Simulation summary

thorium ditelluride (P-62m, no. 189) was studied in r2SCAN+rVV10, where its G equals 28 GPa and its tensile modulus equals 75 GPa.
Ru7IrB16 (Pmm2, no. 25) was studied in r2SCAN, where its G equals 162 GPa and its tensile modulus equals 411 GPa.
Within r2SCAN, Zr4O11H6 (C2, no. 5) is found to have a G of 40 GPa and a tensile modulus of 99 GPa.
Mo5TcGe6Si6 (P2/c, no. 13) was studied in r2SCAN, where its G equals 158 GPa and its tensile modulus equals 373 GPa.
Within r2SCAN, CaB3N4H (P21/c) is found to have a G of 41 GPa and a tensile modulus of 105 GPa.
Li2SrBr4 (Cmc21, no. 36) was studied in r2SCAN, where its G equals 13 GPa and its tensile modulus equals 33 GPa.
Within r2SCAN, BaMg2Bi2 (P-3m1, no. 164) is found to have a G of 24 GPa and a tensile modulus of 59 GPa.
RhBi2 (P21/c) was studied in r2SCAN+rVV10, where its G equals 46 GPa and its tensile modulus equals 119 GPa.
SrHf(BO3)2 (R-3c, no. 167) was studied in r2SCAN+rVV10, where its G equals 43 GPa and its tensile modulus equals 115 GPa.
Sc2CS (P63/mmc, no. 194) was studied in r2SCAN, where its G equals 99 GPa and its tensile modulus equals 238 GPa.
Li2TiTaAl4 (P4/mmm) was studied in PBEsol, where its G equals 64 GPa and its tensile modulus equals 152 GPa.
Within r2SCAN+rVV10, TlTmHfSe4 (P-1) is found to have a G of 19 GPa and a tensile modulus of 48 GPa.
Within r2SCAN, HfNiPd2 (P63/mmc, no. 194) is found to have a G of 86 GPa and a tensile modulus of 225 GPa.
inverse trirutile Cr2WO6 was studied in r2SCAN, where its G equals 114 GPa and its tensile modulus equals 295 GPa.
La5Mo2O12 (C2, no. 5) was studied in r2SCAN+U, where its G equals 51 GPa and its tensile modulus equals 135 GPa.
strontium tetrafluoroberyllate (P21/c, no. 14) was studied in r2SCAN, where its G equals 27 GPa and its tensile modulus equals 70 GPa.
Within r2SCAN, Sc3Ag2Zn2 (I4/mmm, no. 139) is found to have a G of 44 GPa and a tensile modulus of 113 GPa.
Within r2SCAN+U, Cs8Mo3O12(AsO4) (P-1, no. 2) is found to have a G of 9 GPa and a tensile modulus of 23 GPa.
Within r2SCAN+rVV10, Tl6HgTcP8O16F16 (C2/m) is found to have a G of 7 GPa and a tensile modulus of 18 GPa.
Within r2SCAN, Zr2CN (P63/mmc, no. 194) is found to have a G of 126 GPa and a tensile modulus of 320 GPa.
olivine-type Mg2SiS4 (Pnma) was studied in r2SCAN+rVV10, where its G equals 34 GPa and its tensile modulus equals 87 GPa.
Within r2SCAN, MoO3 (P213) is found to have a G of 36 GPa and a tensile modulus of 75 GPa.
Within r2SCAN, CuV2O5 (P1, no. 1) is found to have a G of 49 GPa and a tensile modulus of 131 GPa.
Within r2SCAN, α-ThSi2-type lanthanum digermanide (I41/amd, no. 141) is found to have a G of 18 GPa and a tensile modulus of 49 GPa.